{"compound": "Sn₃Ge₄Si₅", "space_group": "No. 156", "system": "Sb_Ge (site 4 of 4), 1-in-12 replacement", "method": "LDA", "unit cell dimension a [Å]": 4.070, "cell length c [Å]": 20.10, "average bond length at the dopant site (4 nearest neighbors) [Å]": 2.621, "change in cell volume per atom [%]": 1.272}
{"compound": "HfZrGe₂S₂", "space_group": "No. 99", "method": "r2SCAN", "unit cell dimension a [Å]": 3.626, "cell length c [Å]": 7.997}
{"compound": "Cu₃Se₂", "space_group": "No. 8", "method": "PBEsol", "unit cell dimension a [Å]": 8.823, "b-axis length [Å]": 8.821, "cell length c [Å]": 4.335}
{"compound": "VTaC2", "space_group": "R-3m", "method": "PBE", "unit cell dimension a [Å]": 3.081, "cell length c [Å]": 14.89, "ρ [g/cm³]": 10.41, "⟨dNN⟩ [Å]": 2.153, "closest atom–atom distance [Å]": 2.137}